Computed values

With DFT-PBE, we obtain for a neutral O vacancy (next to 2 Hf) in Pb2HfTiO6 in P4mm (30-atom cell, from the pure elements) a defect formation enthalpy ΔH_f of 4.94 eV.

With PET-MAD-S 1.6 (machine-learned potential), we obtain for a neutral Se vacancy (site 1 of 2) in Sn₂S₂SeTe in #1 (24-atom supercell, referenced to the pure elements) (remark: doubtful: it includes the strain energy of another functional's geometry) a defect formation enthalpy ΔH_f of 1.42 eV.

With PBE+D3(BJ), we obtain for a neutral S-on-Te antisite in In4TeSe2S in P3m1 (32-atom cell, from the pure elements) a defect formation enthalpy ΔH_f of -0.79 eV.

Calculations on a neutral Cu interstitial in ZnGeCSe in I212121 (32-atom cell, from the pure elements) with DFT-PBE (remark: doubtful: it includes the strain energy of another functional's geometry) yield a defect formation enthalpy ΔH_f of 2.26 eV.

Calculations on neutral antisite Ga on the Sb sublattice (next to 2 Al and 2 Ga) in Ga₇AlP₆Sb₂ in #6 (32-atom supercell, referenced to the pure elements) with DFT-PBEsol yield a defect formation enthalpy ΔH_f of 1.17 eV.

Calculations on neutral antisite Sn on the Ti sublattice in half-Heusler TiNiSn (24-atom supercell, referenced to the pure elements) with MACE-MPA-0+D3(BJ) (machine-learned potential) yield a defect formation enthalpy ΔH_f of 1.58 eV.

Calculations on a neutral Ge vacancy (site 5 of 5) in Sn₃Ge₅Si₄ in #156 (36-atom supercell, referenced to the pure elements) with WC (remark: doubtful: it includes the strain energy of another functional's geometry) yield a defect formation enthalpy ΔH_f of 0.37 eV.

With DFT-PBEsol, we obtain for a neutral Ba vacancy (site 2 of 2) in Ba₃HfNb₂O₉ in #123 (30-atom supercell, referenced to the pure elements) a defect formation enthalpy ΔH_f of 3.31 eV.